Q: What does RPBE//rev-vdW-DF2 give for the CHCHO + O → CHCO + OH reaction with all species adsorbed on Ir(100) (remark: not checked against measurements)?
A: The reaction energy with each species adsorbed separately is -0.46 eV.

Task: estimate the result of a mean-field microkinetic model on rev-vdW-DF2 (worse than guessing on published processes) for thermal ALD of ScSi on Sc/Si-terminated ScSi(010) (axes c < a < b) from ScCp3, then SiHCl3, then H2 (doses: 10 Pa for 2 s then 100 Pa for 10 s then 100 Pa for 10 s, with 5 s purges) (remark: this model missed its lab check; the model has no silicide that is richer in Si; the precursor already loosens a ligand as it lands; the model has no sink for the precursor's carbon, so any that stays limits growth; some by-products' volatility is assumed; no growth of ScSi, with solid SiC favoured; that may be false, as this functional puts deposition too far uphill).
Answer: net growth per cycle (GPC) of Sc at 200 °C 0.00 atoms/nm²

Q: What does PBEsol on HSE06 geometries give for La on Al's site next to Zr on Al's site in alpha-Al2O3 [R-3c] (charge 0, spin 1/2, about C3 symmetry, nucleus: Al with 6 O at 1.84 to 2.01 Å, 3.56 Å from the atom with the most spin, mean of 3 alike) (remark: the isotropic part lacks core polarization)?
A: The a_iso(²⁷Al) is 3.48 MHz and the ²⁷Al dipolar hyperfine coupling b (A∥ = a_iso + 2b) is 0.53 MHz.

Task: estimate the r²SCAN+rVV10 result for Nb_6 on low-temperature (α) cristobalite SiO2(101), 4.9 F·nm⁻² (lowest-energy 3D or upright configuration).
Answer: minimum intra-cluster Nb-Nb bond length 2.25 Å, closest contact with a surface F atom 2.23 Å, net Bader charge of the cluster 1.39 e, μ_spin(cluster), Hirshfeld 0.1 Bohr magnetons and metal–support adhesion energy of the whole cluster, with the free cluster held in its adsorbed shape (positive if bound) 2.55 eV

Task: estimate the r²SCAN+rVV10 result for the reaction Ga-N-H* + AlMe3 → Ga-N-AlMe2* + CH4 (next cycle's ligand exchange; following N-H* + GaMe3 → N-GaMe2* + CH4 and then N-GaMe2* + NH3 → N-GaMe(NH2)* + CH4 and then N-GaMe(NH2)* + NH3 → N-Ga(NH2)2* + CH4; the grafted Ga is bonded to one N and one NH2 of the surface) on β-Si3N4(0001) surface with 6.0 NH2/nm² and 6.0 NH/nm² (1.50 nm² supercell).
Answer: slab HOMO energy vs. vacuum before reaction -4.49 eV, E_LUMO − E_vac of the slab before reaction -0.75 eV and transition-state shift in the cell's outward dipole with respect to the surface before the reaction step -0.17 e Å

Q: What does r²SCAN ΔSCF give for a Ga atom (with a share of the trapped electrons; neighbours O at 1.88, 1.90, 2.05 and 2.14 Å; nearest metal Ga at 2.44 Å; 3.93 Å from the defect) at an O vacancy holding one H (charge -1; as H on metal; the missing O was bonded to 1 In, 2 Ga and 1 Zn; nearest metals Ga at 1.7 Å, Zn at 2.1 Å, In at 2.3 Å, Ga at 2.6 Å and Ga at 3.4 Å) in a-In–Ga–Zn–O with cation ratio In:Ga:Zn = 1:4:1 (remark: not checked against measurements; a learned potential made the glass; metals trap two of the electrons, and in HSE06 such forms are almost never as stable as charge +1; includes a lasting rearrangement of the glass; without the cell's charged background, about 0.2 eV higher per unit of positive charge)?
A: The Ga 2p XPS binding energy shift vs. the mean over Ga atoms in the defect-free film is -0.43 eV.

Q: What does r²SCAN molecular dynamics give for a primary Hf recoil in HfO2 (baddeleyite-type P2_1/c (a < b < c, β = 99°), 7-fold coordinated by O, 192 atoms, T = 0 K, PKA direction ~3° from a bond line, directed away from the bonded atom, 16° from the direction toward a bonded neighbour, 68° from c, passing 0.6 Å from the O atom 2.1 Å ahead, one run at E_PKA = 61.6 eV)?
A: The PKA displacement at t = 8.2 fs is 0.66 Å, the PKA displacement at t = 12.42 fs is 0.97 Å, the PKA displacement at t = 18.38 fs is 1.36 Å, the PKA displacement at t = 27.21 fs is 1.85 Å, the PKA displacement at t = 42.11 fs is 2.50 Å and the PKA displacement at t = 61.87 fs is 3.11 Å.

Task: estimate the HSE06 hybrid DFT result for the P_N–As_N complex in GaN (minimum-energy configuration at every charge state) (remark: not checked against measurements).
Answer: charge-state transition level (+/0) referenced to the VBM 1.13 eV, pressure coefficient of the (+1/0) charge transition level with respect to the valence band edge 6 meV/GPa and pressure derivative of the (+1/0) level depth below the conduction-band minimum 32 meV/GPa

Task: estimate the B3LYP-D4/C-PCM result for the second transition state in the aqueous cleavage of the Ge-O bond of Ge(GeH3)3-OH (a cluster model of germanium) by F⁻ (3 further explicit waters, etchant at 1 mol/L, associative path; at this point: Ge-O breaks and H transfer).
Answer: imaginary frequency (absolute value) 616 1/cm

Task: estimate the HSE06-D3(BJ)//r²SCAN+rVV10 result for the reaction Zr(NMe2)4* → Zr vacancy + Zr(NMe2)4(g) at a top Zr atom (originally bonded to 6 F; already out on the surface, 6.4 Å from its lattice site) on ZrO2(-111) (monoclinic, fluorinated surface, 18.0 F/nm²) (on a reconstructed surface, cell area 1.33 nm²) (remark: not checked against measurements; includes a rearrangement of the surface; the surface has many rebuilt forms, and lower ones may exist; the surface is metastable, as it has a lower form).
Answer: E_des of the etch product 3.39 eV

Task: estimate the harmonic transition-state theory on RPBE//rev-vdW-DF2 result for c-C5H5(a) → c-[CCHCHCHCH](a) + H(a) on Cu(111).
Answer: log₁₀ of the forward rate constant kf (s⁻¹) at 200 °C -5.5, log₁₀ of the forward rate constant kf (s⁻¹) at 300 °C -2.3, log₁₀ of the forward rate constant kf (s⁻¹) at 400 °C 0.0 and log10 of the site-normalized backward rate constant in s⁻¹ at unit coverages, 300 °C 7.5

Task: estimate the binary-encounter-Bethe (BEB) theory on G0W0 levels//ωB97X-D3(BJ) result for gaseous AlMe(NiPr2) (name: (diisopropylamido)(methyl)aluminium) (remark: not checked against measurements).
Answer: total electron-impact ionization cross section at 8 eV 0.162 Å², total electron-impact ionization cross section at 10 eV 0.895 Å², total electron-impact ionization cross section at 12 eV 1.80 Å², total electron-impact ionization cross section at 15 eV 4.69 Å², total electron-impact ionization cross section at 20 eV 11.0 Å² and total electron-impact ionization cross section at 30 eV 19.6 Å²

Task: estimate the HSE06 on r²SCAN geometries result for a Zn atom (bonded to 4 O at 1.92 to 2.03 Å) (the lower in coupling of 2 such) in a-In–Ga–Zn–O with cation ratio In:Ga:Zn = 5:1:6 (defect-free, melt-quenched sample 6) (remark: such values missed their lab check; a learned potential made the glass).
Answer: zinc-67 quadrupolar coupling C_Q -21.0 MHz

Q: What does HSE06 hybrid DFT give for Au on Si's site next to In on Si's site in diamond cubic Si [Fd-3m] (charge -1, spin 1/2, about Cs symmetry, nucleus: Si with 4 Si at 2.35 to 2.37 Å, 2.36 Å from the atom with the most spin, mean of 2 alike) (remark: the isotropic part lacks core polarization)?
A: The ²⁹Si isotropic hyperfine coupling constant is -14.0 MHz and the b(²⁹Si) (A∥ = a + 2b) is -3.69 MHz.

Q: What does binary-encounter-Bethe (BEB) theory on G0W0 levels//ωB97X-D3(BJ) give for gaseous Zn(SH)2 (name: bis(sulfanyl)zinc) (remark: this method missed its lab check)?
A: The peak value of the total electron ionisation cross-section Q_ion is 11.3 Å².

Task: estimate the transition-state theory with Eckart tunneling on ωB97M-V//ωB97X-D3(BJ) result for the gas-phase protolysis MnCp2 + CH3OH → Mn(CH3O)Cp + CpH (remark: this method missed its lab check on rates; a ground state's spin is unsure).
Answer: log10 per-collision reaction probability (HPL, 100 °C) -9.2, log10 per-collision reaction probability (HPL, 200 °C) -8.2, log10 per-collision reaction probability (HPL, 300 °C) -7.6 and log10 per-collision reaction probability (HPL, 400 °C) -7.1